First-principles data

With HSE06, we obtain for a neutral O vacancy (V_O) (site 2 of 2) in MnMgSe2O8 (I-4m2, no. 119) (36-atom cell) a calculated largest spacing between adjacent energy levels near the Fermi level of 3.503 eV, a calculated gap between the highest occupied and lowest unoccupied levels of 3.503 eV, a cell spin magnetic moment of 15 Bohr magnetons and a maximum site-projected spin moment of 4.623 Bohr magnetons.
Calculations on HfSn3S6Se2 (C2/m) with PBEsol yield a calculated largest spacing between adjacent energy levels near the Fermi level of 0.258 eV and a calculated gap between the highest occupied and lowest unoccupied levels of 0.258 eV.